{"compound": "orthorhombic antimony selenide", "space_group": "Pnma", "system": "silicon on the antimony site, on the 4c site with 5 Se neighbours at a mean 2.84 Å", "method": "r²SCAN+rVV10", "distance from the Si atom to its nearest neighbour, Se (charge +1) [Å]": 2.26, "displacement of the Si atom from the lattice site (charge +1) [Å]": 0.99}
{"compound": "clean Al(111)", "system": "C atom (in C8H10O2Ru; bonded to 3 H and C; one of 2 alike) of the adsorbed product of the step Ru(dmbd)(CO)3 → Ru(dmbd)(CO)2* + CO* (dmbd = 2,3-dimethylbutadiene), coverage 0.91 per nm²", "method": "PBEsol ΔSCF on r²SCAN+rVV10 geometries", "remark": "not checked against measurements; the product may have lower forms", "core-level C 1s binding-energy shift (relative to C bonded to 3 H and C in gaseous Ru(dmbd)(CO)3, after adding the adsorbate-free surface's work function) [eV]": -1.71}
{"compound": "OH-terminated m-HfO2(001) (7.6 bridging OH nm⁻²)", "system": "surface O atom (bonded to 2 Hf, and to Mo of the adsorbate; 0.9 Å below the adsorbate-free surface's top heavy atom) beside the adsorbed product of the step O-H* + MoO2Cl2 → O-MoO2Cl* + HCl, coverage 0.95 per nm²", "method": "r²SCAN on r²SCAN+rVV10 geometries", "remark": "the product may have lower forms", "Bader charge of O (ground state) [e]": -1.29, "Bader charge of O (with the core hole, counting its charge) [e]": -0.80}
{"compound": "monocation [VOCl2(H2O)3]⁺ in water solution", "system": "distorted octahedral, singlet", "method": "B3LYP-D4/C-PCM with no outer waters", "O-H bond length of the most positive H [Å]": 0.974, "zero-point energy [kJ/mol]": 217.0, "coordination number of V": 6}
{"compound": "InGaZnO4 (amorphous)", "system": "O atom (bonded to 1 In, 1 Ga and 3 Zn; 3.19 Å from the defect) at an O vacancy holding one H (charge +1; as H on metal; the missing O was bonded to 1 Ga and 3 Zn; nearest metals Zn at 1.8 Å, Zn at 1.9 Å, Zn at 2.6 Å, Ga at 3.0 Å and In at 3.4 Å)", "method": "r²SCAN", "remark": "such values missed their lab check; a learned potential made the glass", "quadrupole coupling C_Q of ¹⁷O [MHz]": -2.76, "field-gradient asymmetry η": 0.74}
{"compound": "CaPtSi", "space_group": "P213", "system": "r2SCAN structure", "method": "GGA-PBEsol", "mean Fermi velocity [×10⁵ m/s]": 5.85}
{"compound": "amorphous oxide with a metal composition of In:Ga:Zn = 3:1:1", "system": "In atom (neighbours O at 2.07, 2.08, 2.13, 2.15 and 2.15 Å; nearest metal In at 3.16 Å), defect-free, quenched sample 4", "method": "LAK ΔSCF on r²SCAN geometries", "remark": "not checked against measurements; a learned potential made the glass", "core-level In 3d binding-energy shift (relative to its element's mean in the defect-free film) [eV]": 0.36}
{"compound": "amorphous oxide with a metal composition of In:Ga:Zn = 2:1:3", "system": "O atom (neighbours Ga at 1.85 Å (which has 3 O), Zn at 1.90 Å (3 O), Zn at 1.97 Å (4 O); 3.13 Å from the defect) at an O vacancy (charge +1; the missing O was bonded to 1 Ga and 2 Zn; nearest metals Ga at 1.7 Å, Zn at 2.0 Å, Zn at 2.1 Å, Zn at 3.0 Å and Ga at 3.5 Å)", "method": "HSE06 on r²SCAN geometries", "remark": "not checked against measurements; a learned potential made the glass; this form is never the stable one in HSE06", "isotropic ¹⁷O hyperfine coupling [MHz]": -38.7, "principal ¹⁷O hyperfine value (smallest in size) [MHz]": -26.4, "principal ¹⁷O hyperfine value (middle in size) [MHz]": -27.1, "principal ¹⁷O hyperfine value (largest in size) [MHz]": -62.7}
{"compound": "reaction SiH(SiH3)2-SiH3 + H2F3⁻ (Si-Si cleavage, aqueous, Si cluster model)", "system": "3 further explicit waters, etchant at 1 mol/L, associative path", "method": "r²SCAN-D4/SMD//B3LYP-D4", "remark": "this method missed its lab check", "Gibbs energy of the reactant complex relative to the separated reactants (25 °C) [kJ/mol]": 30.7, "Gibbs energy of the first transition state relative to the separated reactants (Si-F forms and 3 H transfers, 25 °C) [kJ/mol]": 70.8, "Gibbs energy of the intermediate relative to the separated reactants (adduct, 25 °C) [kJ/mol]": 66.5, "Gibbs energy of the second transition state relative to the separated reactants (Si-Si breaks and 2 H transfers, 25 °C) [kJ/mol]": 110.4, "Gibbs energy of the product complex relative to the separated reactants (25 °C) [kJ/mol]": -27.5}
{"compound": "diffusion of the Si vacancy along the coincidence interface of Si-terminated CoSi2(111) with two sheets of graphene", "system": "matched at 3:7 surface cells, rotated by 10.9°, graphene strained by 0.1% and 0.1%", "method": "rev-vdW-DF2", "remark": "the same calculation in r2SCAN missed its lab check; an idealized interface", "migration barrier (along [-101]) [eV]": 1.22, "migration barrier (along [1-21]) [eV]": 1.22, "migration barrier in the easiest direction minus the bulk's [eV]": -0.40, "migration barrier in the easiest direction minus the bulk's, plus the segregation energy [eV]": -1.12}
{"compound": "NHN* → N2* + H* on Cu(111)", "method": "RPBE//rev-vdW-DF2", "remark": "not checked against measurements", "reaction energy (each species adsorbed separately) [eV]": -1.84}
{"compound": "free-standing α-Al2O3(01-12) slab (corundum, R-3c) with 8 cation layers", "system": "indexed on a 4.8 × 4.8 × 13.0 Å cell, with 1 H2O taken up on each face per 24 Å² cell", "method": "r²SCAN+rVV10", "remark": "not checked against measurements; sensitive to the arrangement of H; the k-mesh can miss a band edge", "ionisation energy (mean of both faces) [eV]": 6.56, "electron affinity (mean of both faces) [eV]": 1.31, "theoretical band gap (counting any surface states) [eV]": 5.25}